r2SCAN predicts that ScGaAl2 in P4/mmm has a cell volume per atom of 16.8 Å3/atom.

an independent-particle absorption spectrum (r2SCAN+rVV10, shifted to HSE06's gap) gives K3In5Se8 in P422 an optical birefringence at 589 nm of 0.188, an optical constant n at 589 nm of 2.79 and a calculated absorption onset relative to the band gap of 0.07 eV.

r2SCAN+rVV10 predicts that ordered Mg0.5Cd0.5SiAs2 in P2221 has a formation energy of -0.30 eV/atom.

r2SCAN predicts that BaH2SI2 in Pnma has a calculated band gap E_g of 3.85 eV.